We ran rev-vdW-DF2 on CH3C(CH2)CH3 adsorbed on Al/Cu-terminated θ-CuAl2 (101) slab (remark: this method missed its lab check on binding energies) and found that its G_ads (harmonic), 10 Pa, 200 °C is 0.68 eV, its G_ads (harmonic), 10 Pa, 300 °C is 0.91 eV and its G_ads (harmonic), 10 Pa, 400 °C is 1.13 eV.
When HfF4 adsorbed on Si-terminated HfSi(210) (axes b < c < a) is calculated with r2SCAN+rVV10//rev-vdW-DF2 (remark: the same calculation in rev-vdW-DF2 missed its lab check on binding energies), the G_ads (harmonic), 10 Pa, 200 °C is -1.35 eV, the G_ads (harmonic), 10 Pa, 300 °C is -1.08 eV and the G_ads (harmonic), 10 Pa, 400 °C is -0.81 eV.
When Al(N,N'-dimethylacetamidinate)Cl2 on Al-terminated RuAl(100) (Me-amd: N,N'-dimethylacetamidinate) is calculated with r2SCAN+rVV10//rev-vdW-DF2 (remark: the same calculation in rev-vdW-DF2 missed its lab check on binding energies), the G_ads (harmonic), 10 Pa, 400 °C is -0.22 eV.
We ran optB88-vdW//rev-vdW-DF2 on SiCl3I adsorbed on the Co/Si-terminated CoSi2(110) surface (remark: the same calculation in rev-vdW-DF2 missed its lab check on binding energies) and found that its G_ads (harmonic), 10 Pa, 200 °C is 0.50 eV, its G_ads (harmonic), 10 Pa, 300 °C is 0.75 eV and its G_ads (harmonic), 10 Pa, 400 °C is 1.00 eV.
We ran RPBE//rev-vdW-DF2 on AlH3(N(CH3)3) adsorbed on Al-terminated D023-ZrAl3(110) (remark: the same calculation in rev-vdW-DF2 missed its lab check on binding energies; some starts fell apart, so it may be short-lived) and found that its G_ads (harmonic), 10 Pa, 200 °C is 0.42 eV, its G_ads (harmonic), 10 Pa, 300 °C is 0.69 eV and its G_ads (harmonic), 10 Pa, 400 °C is 0.96 eV.
We ran optB88-vdW//rev-vdW-DF2 on the Al(CH3CH(CH2)CH3)2F surface species on the Al-terminated (100) facet of NiAl (remark: the same calculation in rev-vdW-DF2 missed its lab check on binding energies; some starts fell apart, so it may be short-lived) and found that its G_ads (harmonic), 10 Pa, 200 °C is -1.17 eV, its G_ads (harmonic), 10 Pa, 300 °C is -0.87 eV and its G_ads (harmonic), 10 Pa, 400 °C is -0.57 eV.
We ran r2SCAN+rVV10//rev-vdW-DF2 on Si2H6 adsorbed on Si/Ti-terminated Ti5Si3(0001) (remark: the same calculation in rev-vdW-DF2 missed its lab check on binding energies; run without spin, with rev-vdW-DF2's change with spin added; the program warned about an electronic state) and found that its G_ads (harmonic), 10 Pa, 200 °C is -1.45 eV, its G_ads (harmonic), 10 Pa, 300 °C is -1.20 eV and its G_ads (harmonic), 10 Pa, 400 °C is -0.94 eV.
When CH2CNH/Pt(111) is calculated with rev-vdW-DF2 (remark: this method missed its lab check on binding energies), the G_ads (harmonic), 10 Pa, 200 °C is -0.57 eV, the G_ads (harmonic), 10 Pa, 300 °C is -0.28 eV and the G_ads (harmonic), 10 Pa, 400 °C is 0.00 eV.
We ran optB88-vdW//rev-vdW-DF2 on CH3NC(CH3)NCH2* on Al/Cu-terminated η2-CuAl(001), Miller indices in the b < c < a setting (remark: the same calculation in rev-vdW-DF2 missed its lab check on binding energies) and found that its G_ads (harmonic), 10 Pa, 200 °C is -2.23 eV, its G_ads (harmonic), 10 Pa, 300 °C is -1.91 eV and its G_ads (harmonic), 10 Pa, 400 °C is -1.60 eV.
We ran RPBE//rev-vdW-DF2 on EtCpH adsorbed on Al-terminated Ni2Al3(10-11) (EtCpH: 1-ethylcyclopentadiene) (remark: the same calculation in rev-vdW-DF2 missed its lab check on binding energies) and found that its G_ads (harmonic), 10 Pa, 200 °C is 0.69 eV, its G_ads (harmonic), 10 Pa, 300 °C is 0.99 eV and its G_ads (harmonic), 10 Pa, 400 °C is 1.29 eV.
When SiH3N(CH3)2 adsorbed on Sc/Si-terminated ScSi(010) (axes c < a < b) is calculated with r2SCAN+rVV10//rev-vdW-DF2 (remark: the same calculation in rev-vdW-DF2 missed its lab check on binding energies; some starts fell apart, so it may be short-lived), the G_ads (harmonic), 10 Pa, 200 °C is -0.44 eV, the G_ads (harmonic), 10 Pa, 300 °C is -0.15 eV and the G_ads (harmonic), 10 Pa, 400 °C is 0.14 eV.